First-principles data

| compound | space group | theory | remark | magnetic moment [Bohr magnetons per atom] |
|---|---|---|---|---|
| MgPtGa2 | Cmcm, #63 | r2SCAN | - | 0.0 |
| ThNH | P6_3/mmc, #194 | HSEsol | - | 0.0 |
| RbK3Pt2C4 | P3m1 | r2SCAN+rVV10 | - | 0.0 |
| KCr2RuO6 | C222_1, #20 | r2SCAN | the magnetic order is undecided | 0.3 |
| lanthanum metaborate | P2_1, #4 | r2SCAN | - | 0.0 |
| Lu2CdSnO6 | R3, #146 | r2SCANh | - | 0.0 |
| Mn5Ni3As4 | Pm, #6 | r2SCAN | - | 1.1 |
| MnRuCl6 | C2/c, #15 | r2SCAN+rVV10 | - | 0.4 |
| MgCuSn | F-43m | r2SCAN | - | 0.0 |
| Ta4VSiB2 | I4/mcm, #140 | PBE | - | 0.0 |
| MnAs2 | P2_1/c, #14 | r2SCAN | - | 1.0 |
| NaZn2InS4 | R-3m, #166 | r2SCAN+rVV10 | - | 0.0 |
| Na2Te | Fm-3m | HSE06 | - | 0.0 |
| Cs2AgCuCl6 | I4/mmm, #139 | HSE06 | - | 0.0 |
| double perovskite Ba2TmNbO6 | - | r2SCAN | 4f moments left out | 0.0 |
| La2Y2GeH2TeS2 | R3m | optB86b-vdW | - | 0.0 |
| SrAu | Pm-3m, #221 | PBE | - | 0.0 |
| Cs2MnI6 | Fm-3m, #225 | r2SCAN+U | - | 0.3 |
| K2TiF5 | Pmmm | r2SCAN+U | - | 0.0 |
| LiInO2 | R-3m | r2SCAN+U | - | 0.0 |
| MgAgAu | P-3m1, #164 | r2SCAN | - | 0.0 |
| La3AlO6 | Cmc2_1, #36 | HSE06 | - | 0.0 |
| CNCl3 | Cmc2_1, #36 | r2SCAN+D4 | - | 0.0 |
| BeCN2 | I-4m2 | PBE | - | 0.0 |
| Li2PdBi2 | P2_1/c, #14 | r2SCAN | - | 0.0 |
| BiSn2S2Br3 | Cmc2_1, #36 | r2SCAN+rVV10 | - | 0.0 |
| Li3NiGa2 | I41/amd | r2SCAN | - | 0.0 |
| Li3Ni4MnO8 | R-3m | r2SCAN | the magnetic order is undecided | 0.0 |
| Y2Ni2C | P63/mmc | r2SCAN | - | 0.0 |
| Li4MnCl5 | P4/nmm, #129 | r2SCAN+U+rVV10 | - | 0.0 |
| Sr3V2H2O5 | I4/mmm, #139 | r2SCAN | - | 0.0 |
| CaCuAl2 | Cmcm | r2SCAN | - | 0.0 |